First-principles data

When Nb substituting for Mo in VTaMo2O10 (P4mm) (1 in 4) is calculated with r2SCAN, the density of states within about 0.4 eV of the Fermi level is 0.201 states/eV per atom, the spin polarisation near the Fermi level is 3.39 %, the net spin moment of the cell is 2.065 μB and the largest spin moment on one atom is 0.735 μB.
When Au3Ag3Al2 intermetallic (#189) is calculated with r2SCAN+SOC, the density of states within about 0.4 eV of the Fermi level is 0.208 states/eV per atom.
When a neutral lanthanum vacancy defect in La4Pt intermetallic (#87) (25 atoms/cell) is calculated with MVS, the density of states within about 0.4 eV of the Fermi level is 1.222 states/eV per atom.
When lanthanum rhodium germanide (La2Rh3Ge) (#194) is calculated with rev-vdW-DF2, the density of states within about 0.4 eV of the Fermi level is 0.649 states/eV per atom.
When a neutral tin vacancy defect (site 2 of 2) in ordered Sn0.25Ge0.75 (#160) (32 atoms/cell) is calculated with r2SCAN, the density of states within about 0.4 eV of the Fermi level is 0.213 states/eV per atom.
When a germanium-on-gallium substitution in Mg9InGa2 intermetallic (#123) (25% Ge substitution) is calculated with HLE17, the density of states within about 0.4 eV of the Fermi level is 0.389 states/eV per atom.
When ScHfZr2 intermetallic (#62) is calculated with MS-PBEl, the density of states within about 0.4 eV of the Fermi level is 0.967 states/eV per atom.
We ran PBEsol on Al6N3P2As (Pm) and found that its density of states within about 0.4 eV of the Fermi level is 0.052 states/eV per atom.
We ran r2SCAN on an iron-on-cobalt substitution in cobalt hafnium fluoride (CoHfF6) (#225) (substitution level 1/4) (remark: doubtful: the run may have ended in a false, metastable or unconverged electronic or spin state) and found that its density of states within about 0.4 eV of the Fermi level is 0.413 states/eV per atom and its spin polarisation near the Fermi level is -100 %.
We ran r2SCAN+D3(BJ) on VPt2S4Te2 (P-1) and found that its density of states within about 0.4 eV of the Fermi level is 0.349 states/eV per atom, its spin polarisation near the Fermi level is 49.38 % and its largest spin moment on one atom is 1.612 μB.
When a neutral antimony antisite on the gold site in gold gallium antimonide (Au2Ga2Sb) (#194) (30 atoms/cell) is calculated with PBEsol, the density of states within about 0.4 eV of the Fermi level is 0.345 states/eV per atom.
We ran PBEsol on barium silver vanadium telluride (BaAgVTe3) (#11) and found that its density of states within about 0.4 eV of the Fermi level is 0.523 states/eV per atom, its spin polarisation near the Fermi level is 87.16 %, its shear modulus (Hill average) is 20.36 GPa, its Young's modulus (Hill average) is 52.51 GPa, its largest spin moment on one atom is 2.122 μB and its Poisson's ratio (Hill average) is 0.289.
We ran PBEsol on a neutral Sr-on-Bi antisite (site 2 of 2) in Sr3BiO6 (R-3) (40-atom cell) and found that its density of states within about 0.4 eV of the Fermi level is 1.115 states/eV per atom.
We ran N12 on Ti3SiC (Pnma) and found that its density of states within about 0.4 eV of the Fermi level is 0.678 states/eV per atom.
We ran HSE06 on a zinc-on-nickel substitution in uranium nickel phosphide (UNi2P2) (#139) (substitution level 1/10) and found that its density of states within about 0.4 eV of the Fermi level is 0.401 states/eV per atom, its spin polarisation near the Fermi level is 1.67 %, its net spin moment of the cell is 12.74 μB and its largest spin moment on one atom is 1.992 μB.
We ran r2SCAN+SOC on Hf substituting for Ti in ZrTiGe (I4/mmm) (1 in 10) and found that its density of states within about 0.4 eV of the Fermi level is 0.905 states/eV per atom.
We ran TM on a chlorine-on-boron substitution (6-fold site) in ruthenium boride (Ru2B3) (#194) (substitution level 1/24) and found that its density of states within about 0.4 eV of the Fermi level is 0.363 states/eV per atom.
We ran HSE06 on a zirconium-on-tantalum substitution (next to 5 Al, 7 Cu, 3 Ta and 1 W) in Ta3WCu4Al4 intermetallic (#8) (11.1% Zr substitution) (remark: doubtful: the average over energy may be far from the value at the Fermi level itself, and can even change the other way) and found that its density of states within about 0.4 eV of the Fermi level is 0.297 states/eV per atom.
When a selenium-on-boron substitution in scandium rhodium zinc boride (Sc2Rh5ZnB2) (#127) (substitution level 1/8) is calculated with r2SCAN+SOC, the density of states within about 0.4 eV of the Fermi level is 0.332 states/eV per atom.
When a bismuth-on-manganese substitution in Heusler SnCo2Mn (substitution level 1/8) is calculated with PBEsol, the density of states within about 0.4 eV of the Fermi level is 0.442 states/eV per atom, the spin polarisation near the Fermi level is 34.48 %, the net spin moment of the cell is 38.07 μB and the largest spin moment on one atom is 3.295 μB.
We ran OFR2 on ordered Mg0.5Cd0.5Zr3 (#65) and found that its density of states within about 0.4 eV of the Fermi level is 0.979 states/eV per atom and its energy of mixing from MgZr3 and CdZr3 in the I4/mmm structure is 3.065 meV/atom.
We ran r2SCAN+D3(BJ) on Pd substituting for Pt (site 1 of 2) in D024 TiPt3 (P63/mmc) (1 in 24) and found that its density of states within about 0.4 eV of the Fermi level is 0.488 states/eV per atom.
We ran PBEsol on a nitrogen-on-carbon substitution (site 3 of 4) in TaSi3C4 (#156) (substitution level 1/16) (remark: doubtful: the average over energy may be far from the value at the Fermi level itself, and can even change the other way) and found that its density of states within about 0.4 eV of the Fermi level is 0.332 states/eV per atom.
When a chromium-on-iridium substitution in L10 IrV (substitution level 1/16) is calculated with PBEsol, the density of states within about 0.4 eV of the Fermi level is 1.066 states/eV per atom, the spin polarisation near the Fermi level is 1.22 %, the net spin moment of the cell is 0.878 μB and the largest spin moment on one atom is 1.284 μB.